DFT results

ZrWMo2S8 in P-6m2, As substituting for S (site 1 of 4), 1 in 24
functional: r2SCAN+SOC
remark: doubtful: the cells may differ in a second way, such as a distortion that only some of them made, so their differences needn't come from the stated change
density of states within about 0.4 eV of the Fermi level: 0.184 states/eV per atom

ScSiSe3 in R-3, sheet, 2 layers
functional: rVV10
ionization potential: 6.24 eV

VMo2Se5Te in Cm, no. 8
functional: HSE06+D3(BJ)
largest spin moment on one atom: 1.246 μB

Pt5Ta, (110) slab, about 14 Å thick ({311} on the underlying cubic axes), with Pd for the outermost Pt
functional: BEEF-vdW
density of states within about 0.2 eV of the Fermi level: 0.605 states/eV per atom

Mg2Sr3 in P4/mbm, no. 127, Ba-on-Sr substitution (4-fold site), 1 in 18
functional: DFT-r2SCAN
substitution energy: 0.05 eV

wurtzite zinc sulphide, Na-on-Zn substitution, 1 in 18
functional: DFT-r2SCAN
substitution energy: 1.36 eV

FeSN in Pmn2_1, no. 31
functional: DFT (LDA)
remark: doubtful: it includes the strain energy of another functional's geometry
formation energy: -0.47 eV/atom

NbTaAs2 in Imm2, no. 44, neutral Ta-on-Nb antisite defect, under -2.4% of biaxial strain in the (001) plane ({001} on the underlying tetragonal axes), 36-atom cell, from the pure elements
functional: revTPSS
remark: doubtful: it includes the strain energy of another functional's geometry
formation energy: 0.26 eV